SnSi4C (Imm2, #44), -1.2% biaxial strain in the (001) plane by PBEsol -> average volume per atom 18.0 A^3/atom
Ca4PSe2Cl (I4/mmm) by PBEsol -> average volume per atom 24.8 A^3/atom